Calculated properties

1. Ga4Se3S (C2/m, monoclinic), 2D form, 3 layers: DFT-LDA (remark: doubtful) VBM depth below vacuum 5.41 eV
2. SnGeS2Se2 (Cm, monoclinic), 2D form, 2 layers: PBEsol+D3(BJ) (remark: doubtful) VBM depth below vacuum 5.68 eV
3. SnGe3 (R3m, rhombohedral), (11-20) face, 8.3 Å film, hydrogen-capped: r2SCAN meta-GGA VBM depth below vacuum 4.57 eV
4. Cs2VF4 (I4/mmm, tetragonal), (100) face, 10.6 Å film: HSE03 (remark: not the ground state) VBM depth below vacuum 2.39 eV
5. zinc-blende InP (F-43m), (110) surface, 6.2 Å film: HSE12s VBM depth below vacuum 5.65 eV [measured: ionisation energy 5.69 eV ((110) face, photothreshold)]
6. FrRb2Br3 (P-3m1), (10-10) surface, 8.6 Å film: HSE06 hybrid DFT VBM depth below vacuum 5.66 eV
7. MgZn2Te3 (I-4m2, tetragonal), (100) face, 8.7 Å film: MS0 VBM depth below vacuum 5.59 eV
8. InSnSe3 (P-31m, trigonal), 2D form, 1 layer: mBEEF VBM depth below vacuum 6.14 eV
9. LiSrP (P6_3/mmc, hexagonal), (11-20) face, 10.9 Å film: HSE06 hybrid DFT VBM depth below vacuum 3.74 eV
10. FrLuSe2 (R-3m, rhombohedral), (11-20) face, 8.2 Å film: HSE06 hybrid DFT VBM depth below vacuum 4.63 eV
11. ScTaO4 (P2/m, monoclinic), 2D form, 1 layer: r2SCAN meta-GGA VBM depth below vacuum 8.36 eV
12. KAu3Sn3 (Pmmn, orthorhombic), (100) face, 4.7 Å film: DFT (PBEsol) (remark: doubtful: the k-points may have missed a band edge, or a crossing of bands) VBM depth below vacuum 3.58 eV
13. ZrTeS4, 2D form: DFT (PBEsol) VBM depth below vacuum 6.02 eV
14. PtSSe, 2D form: r2SCAN meta-GGA VBM depth below vacuum 6.17 eV
15. RuAsSe (P2_1, monoclinic), (100) face, 11.2 Å film: DFT-LDA VBM depth below vacuum 5.34 eV
16. Rb2AgRhCl6 (P-3m1, trigonal), (10-10) face, 12.0 Å film: HSE06 hybrid DFT VBM depth below vacuum 6.07 eV